DFT results

Q: What does DFT-LDA give for the point defect Sn_Al (next to 6 Al and 6 Cu) in Al4Cu3 (space group R-3m, rhombohedral) (25% Sn)?
A: The DOS within ~0.4 eV of E_F is 0.321 states/eV per atom.

Task: estimate the MACE-MPA-0 (machine-learned potential) result for MgZnIn4O8 (space group R3m).
Answer: elastic modulus C44 46.75 GPa and VRH Poisson's ratio 0.324

Task: estimate the v2-sregTM result for a (11-20) surface slab of BiHgAs (about 8 Å thick).
Answer: ionization potential (IP) 4.44 eV

Q: What does HSE give for Al2Co3Mo (space group P4/mmm, tetragonal) (remark: doubtful: it includes the strain energy of another functional's geometry)?
A: The ΔH_f is -0.14 eV per atom.

Task: estimate the HSE12 result for the point defect As_C (4-fold site) in GeSi3C3Sn (space group Amm2, orthorhombic) (1 in 12).
Answer: DOS within ~0.4 eV of E_F 0.066 states/eV per atom

Task: estimate the GGA-PBEsol result for the (110) surface plane of Sn2SrTe3 (space group Pmc21, orthorhombic) (8.0 Å film).
Answer: E_vac − E_CBM 3.53 eV

Task: estimate the HSE result for Y substituting for Sc in ScNi4As2 (space group P42/mnm) (1 in 4) (remark: doubtful: it includes the strain energy of another functional's geometry).
Answer: ΔE_sub -0.30 eV

Q: What does HSE give for ordered In0.8Al0.2P0.6Sb0.4 (space group Imm2, orthorhombic)?
A: The cell length a is 4.277 Å, the b lattice parameter is 4.305 Å, the lattice constant c is 30.39 Å, the calculated density is 4.884 g cm⁻³, the mean nearest-neighbour (NN) spacing is 2.599 Å and the mean interatomic distance between aluminum and its 4 nearest neighbouring atoms is 2.553 Å.

Task: estimate the MACE-MPA-0 (machine-learned potential) result for the point defect Ni_Cu (site 2 of 2) in γ′-AlCu3 (1 in 24).
Answer: ΔE_sub -0.34 eV

Task: estimate the r2SCAN+D3(BJ)-ATM result for the (100) surface plane of AgSbS (space group Pnma, orthorhombic) (18.5 Å film).
Answer: surface formation energy 0.39 J/m2

Task: estimate the r²SCAN result for KAgSiF6 (space group P312).
Answer: calculated largest spacing between adjacent energy levels near the Fermi level 3.811 eV and calculated HOMO-LUMO gap 3.811 eV

Q: What does GGA-PBEsol give for the (100) surface plane of CuPt2Ti (space group I4/mmm, tetragonal) (5.8 Å film)?
A: The surface formation energy is 2.65 J/m2.

Q: What does MS-B86bl give for Mg4La3Sc (space group P4/mmm)?
A: The DOS within ~0.4 eV of E_F is 1.053 states/eV per atom.

Q: What does GGA-PBEsol give for the (001) surface of EuI2 (space group Pbca) (8.1 Å film)?
A: The ionization potential (IP) is 2.94 eV.

Task: estimate the r²SCAN result for the point defect Co_Si (site 3 of 5) in ordered Sn0.2Si0.8 (space group I-4m2, tetragonal) (12.5% Co).
Answer: cell length a 3.955 Å, lattice constant c 27.97 Å, average distance from the dopant site to its 4 nearest neighbors 2.332 Å and lattice volume change on a per-atom basis -3.648 %

Q: What does HSE give for Ta5VNi2 (space group P-4m2)?
A: The calculated band-gap energy is 0.00 eV.

Task: estimate the vdW-DF-cx result for a neutral Ti-on-Au antisite in TiPtAu (space group I4mm) (27-atom cell).
Answer: DOS within ~0.4 eV of E_F 0.700 states/eV per atom

Task: estimate the DFT-LDA result for ordered Hf0.8Zr0.2S0.2Te1.8 (space group Cm, monoclinic).
Answer: calculated band-gap energy 0.00 eV

Task: estimate the GAM result for the point defect Pu_Pt^0 in Pt2Pu (space group Fd-3m, cubic) (24-atom cell).
Answer: DOS within ~0.4 eV of E_F 2.402 states/eV per atom, spin polarization P close to the Fermi level 82.75 %, net magnetic moment of the simulation cell (spin only) 51.27 μB and max. atomic spin moment m_s 5.561 μB

Task: estimate the HSE result for a neutral H interstitial in K2GeCl6 (space group I4/m) (36-atom cell).
Answer: net magnetic moment of the simulation cell (spin only) 1 μB and max. atomic spin moment m_s 0.268 μB

Q: What does HSE give for the (100) surface plane of IrRb4O4 (space group I4/m, tetragonal) (16.3 Å film) (remark: not the ground state)?
A: The calculated band-gap energy is 1.06 eV.

Task: estimate the r²SCAN result for the point defect Sb_Ta in Ta4LaO12 (space group Im-3m, cubic) (1 in 8).
Answer: DOS within ~0.4 eV of E_F 0.373 states/eV per atom

Task: estimate the vdW-DF-cx result for the (001) surface plane of ZnLa2Ca (space group Immm, orthorhombic) (18.4 Å film) (remark: doubtful: it includes the strain energy of another functional's geometry).
Answer: surface formation energy 1.21 J/m2

Task: estimate the GGA-PBEsol result for the (010) surface of Mg3PdAu (space group Cmcm) (7.9 Å film).
Answer: WF 3.28 eV